Simulation summary

| Compound | Case | observed | Theory | Lattice parameter a [Å] | Crystal density [g/cm3] | Mean nearest-neighbour distance [Å] | d_min(Al–first shell) [Å] | Maximum distance from Al to its first-shell neighbors [Å] | Average Poisson strain [%] |
|---|---|---|---|---|---|---|---|---|---|
| zinc-blende AlN | -1% [111] uniaxial strain | unstrained AlN (P63mc): density = 3.25 g/cm³ (ceramic); unstrained AlN (zincblende, F-43m): a = 4.38 Å (metastable polytype) | r2SCAN | 4.357 | 3.292 | 1.880 | 1.880 | 1.889 | 0.148 |